First-principles data

reduced-density amorphous InGaZnO4 (ρ = 4.75 g cm⁻³), O atom (bonded to 2 Ga and 1 Zn at 1.82 to 1.94 Å) (the higher in coupling of 2 such), defect-free, quenched sample 6 | HSE06 on r²SCAN geometries (remark: such values missed their lab check; a learned potential made the glass) | quadrupole coupling C_Q of ¹⁷O: 6.21 MHz